{"compound": "P-4m2 InGaSb2(100) [zincblende (110)] on I41/amd ScVO4(100)", "method": "r²SCAN+rVV10", "work of separation [J/m²]": 0.575, "shortest distance across [Å]": 2.30, "interface dipole [eV]": -0.383}
{"compound": "R3m RbIO3(11-20)/Fd-3m Si(110) interface, lattice match 2", "method": "r²SCAN+rVV10", "work of separation [J/m²]": 1.22, "shortest distance across [Å]": 1.63, "interface dipole [eV]": -0.980}
{"compound": "I-42d ZnSiAs2(100)/Fd-3m MgIn2S4(100) interface", "method": "r²SCAN+rVV10", "work of separation [J/m²]": 0.801, "shortest distance across [Å]": 2.26, "interface dipole [eV]": -0.262}
{"compound": "Fd-3m NdMg2(110) on F-43m SiC(110)", "method": "r²SCAN+rVV10", "shortest distance across [Å]": 2.36, "interface dipole [eV]": -1.99}
{"compound": "I-42d ZnGeP2(110) on R-3c LaAlO3(11-20)", "method": "r²SCAN+rVV10 with HSE06 band edges", "valence offset (film less substrate) [eV]": 3.47, "conduction offset (film less substrate) [eV]": 0.0894}
{"compound": "Pa-3 SrN2O6(100) on Pnma CaTiO3(010)", "method": "r²SCAN+rVV10 with HSE06 band edges", "valence offset (film less substrate) [eV]": -1.21, "conduction offset (film less substrate) [eV]": 0.649}
{"compound": "Pm-3m RuAl(110) on R-3 Te4O9(0001), fit 2", "method": "r²SCAN+rVV10", "remark": "this method failed a lab check: work of separation", "work of separation [J/m²]": 1.52}
{"compound": "rock-salt hafnium(IV) carbide", "method": "DFT-r2SCAN", "energy of formation [eV per atom]": -1.1, "experiment": "formation enthalpy = -52.3 kcal/mol (298 K)"}